Calculated properties

Task: estimate the MACE-MPA-0 (machine-learned potential) result for ordered PbS0.2Se0.8 (I4/mmm, tetragonal) (-2.25% (110) biaxial strain).
Answer: total energy per atom referenced to zero strain 11.45 meV/atom and average of the two in-plane principal stresses (tension taken as positive) -2.932 GPa